Q: What does DFT-r2SCAN give for Al1 Cr1 O6 Rh1 [P4₂nm] (T = 600 K)?
A: The a-axis lattice thermal conductivity is 7.8 W m-1 K-1, the κ_lat (b axis) is 7.8 W m-1 K-1 and the κ_lat (c axis) is 10 W m-1 K-1.

Q: What does r²SCAN + SOC give for pyrargyrite Ag₃SbS₃?
A: The equilibrium electron-hole pair density of the undoped crystal at 600 K is 1e+15 cm⁻³ and the equilibrium electron-hole pair density of the undoped crystal at 900 K is 7.9e+16 cm⁻³.